Simulation summary

BaBF5 in Pmn21, No. 31, (100) face, 12.4 Å thin film / DFT-HSE06 / calculated band gap: 8.47 eV
Co2ZnGe in P4/mmm, (110) surface, 8.0 Å film / r2SCAN+rVV10 / surface energy: 1.74 J/m2
Sc3CoZn2 in P4/mmm, No. 123, (110) face, 4.5 Å thin film / HISS / net moment: 0.01 μB/atom
CuAsO2 in P-1, sheet, 1 layer / rVV10 / hole mass (harmonic mean over directions): 0.961 m_e
Pd6InSb in P-6m2, Ga substituting for In, 1 in 6 / DFT-PBEsol / substitution energy: 0.03 eV
SrMg2PtSi in I4mm, No. 107 / r2SCAN+D3(BJ) / energy of formation: -0.65 eV/atom
K2PbCr2O8 in R-3m, neutral Pb interstitial, 26-atom cell, from the pure elements / DFT-r2SCAN (remark: doubtful) / defect formation energy: 4.68 eV
Cu2CdSiSe4 in Pmn21, Nb substituting for Cd, 1 in 4 / DFT-HSE06 / calculated widest gap near the Fermi level: 0.665 eV / calculated gap between filled and empty levels: 0.568 eV / net spin moment of the cell: 1 μB / largest spin moment on one atom: 0.748 μB